DFT results

Calculations on a Ccce AuSn4(010) contact to P2_1/c hafnium oxide (11-1) with r2SCAN+rVV10 with HSE06 band edges (remark: this method failed a lab check: a barrier's change between two metals on one substrate) yield an electron barrier of 1.58 eV and a hole barrier of 4.09 eV. Calculations on silicon(111) with a palladium monosilicide overlayer with r2SCAN with HSE06 band edges yield an electron barrier of 0.601 eV and a hole barrier of 0.518 eV. With r2SCAN+rVV10 with HSE06 band edges, we obtain for an Im-3m tungsten(100) contact to Ibam Ba2ZnAs2(010), fit 2 (remark: this method failed a lab check: a barrier's change between two metals on one substrate) an electron barrier of 0.132 eV and a hole barrier of 0.985 eV. Calculations on a P6_3/mmc rhenium(0001) contact to P3_121 germanium dioxide (10-11) with r2SCAN+rVV10 with HSE06 band edges (remark: this method failed a lab check: a barrier's change between two metals on one substrate) yield an electron barrier of 1.23 eV and a hole barrier of 4.20 eV.